First-principles data

At the r2SCAN level, orthorhombic ordered MnAl1.5In0.5 (Fmmm, #69) shows a mean interatomic distance between indium and its 10 nearest neighbouring atoms of 2.852 angstrom.